[DFT (PBEsol)] orthorhombic VMoB4 in Pmmm, W replacing vanadium, 1 in 4: ΔE_sub = 1.87 eV
[DFT (PBE)] hcp aluminum, (10-11)-oriented surface, 10.9 Å film: work function = 3.86 eV [experiment: Al (fcc, Fm-3m): work function = 4.19 eV]
[DFT (PBE)] GeSi4C in P3m1: elastic constant C33 = 237.8 GPa, elastic constant C44 = 63.28 GPa, ν_VRH = 0.216, empirically predicted hardness HV = 10.29 GPa, longitudinal sound velocity vl (polycrystalline) = 7.811 km s⁻¹, transverse elastic wave velocity in the polycrystal = 4.702 km s⁻¹
[DFT (PBEsol)] MnFe2Si in Fm-3m, (110) surface, 7.8 Å film (remark: doubtful): computed band gap = 0.00 eV
[PET-OMat-S (machine-learned potential)] hexagonal BaAgBi in P63/mmc, neutral H in an interstitial position, 24-atom cell, from the pure elements: defect formation enthalpy ΔHf = 0.32 eV
[PET-OMAD-S (machine-learned potential)] NaCl-type tin monosulfide: highest Gamma-point phonon wavenumber of the calculated cell = 98.07 cm-1
[DFT (PBE)] BP, neutral B vacancy in a sheet, 32-atom cell: geometric thickness (center to center of the outermost atoms) = 0.000 Å, avg. 1NN radial relaxation around the defect (+ outward, − inward) = -0.080 Å, maximum change in position of a host atom = 0.080 Å
[HSE06@PBE] Hf2ZrS4Te2, neutral Hf vacancy in a sheet, 36-atom cell: computed width of the largest electronic gap close to EF = 1.236 eV, computed gap between the highest occupied and lowest unoccupied levels = 0.406 eV
[DFT (PBEsol)] monoclinic In2GaAs2Sb in Cm: volume per atom = 28.2 Å3/atom
[DFT (PBEsol)] monoclinic Ba2LaNbO6 in C2/m, Cl replacing O (3-fold site), 1 in 18: ΔE_sub = 3.14 eV
[DFT (PBE)] trigonal Sn3PtTe8 in P-3m1, (10-10)-oriented surface, 11.1 Å film: density of states within about 0.2 eV of the Fermi energy = 0.623 states/eV per atom
[hybrid DFT (HSE06)] ScSbSeTe2, free-standing 2D crystal (remark: doubtful: the step to a band edge, which was taken from another method's bands, may not hold here): computed band gap = 1.24 eV
[rev-vdW-DF2] monoclinic W3MoS4Te2Se2 in Pm: hole effective mass mh* harmonically averaged over directions = 1.051 m0, ΔH_mix relative to W3MoS4Se4 (Pm) and W3MoS4Te4 (Pm) = -0.794 meV/atom
[DFT (r2SCAN)] hexagonal MoRu in P-6m2, (11-20)-oriented surface, 5.5 Å film: density of states within about 0.2 eV of the Fermi energy = 1.028 states/eV per atom
[LAK] orthorhombic InAlN2 in Pmn21: volume per atom = 13.0 Å3/atom
[revPBE] Bi3SbSe3Te3, free-standing 2D crystal: E_vac − E_VBM = 5.28 eV
[DFT (PBEsol)] tetragonal Hf2ZrSiO8 in I-4: computed band gap = 4.22 eV
[DFT (r2SCAN)] Ca2Mn3O8 in C2/m: E_f = -2.55 eV/atom
[DFT (PBEsol)] monoclinic TiSiN2O in Cc, (010)-oriented surface, 11.6 Å film: mean nearest-neighbour distance = 1.697 Å, height difference between the highest and lowest nuclei in the film = 11.20 Å, shortest interatomic contact = 1.613 Å
[rev-vdW-DF2] trigonal Mo2S2SeTe in P3m1: lattice constant a = 3.291 Å, unit-cell edge length c = 12.95 Å
[DFT (PBEsol)] trigonal magnesium phosphide in P-3m1, (11-20)-oriented surface, 12.4 Å film: electron affinity χ = 3.40 eV
[DFT (PBE)] fluorite-type cobalt disilicide, (111)-oriented surface, 9.3 Å film: surface formation energy = 1.50 J/m^2
[DFT (PBEsol)] hexagonal TaNb2N3 in P-6m2, neutral O in an interstitial position, under +1.5% of biaxial strain in the (0001) plane, 24-atom cell: maximum change in position of a host atom = 0.121 Å
[DFT (r2SCAN)] hexagonal HfZr3Nb2N6 in P-6m2, neutral Zr vacancy (site 1 of 2), 48-atom cell: avg. 1NN radial relaxation around the defect (+ outward, − inward) = 0.067 Å, maximum change in position of a host atom = 0.073 Å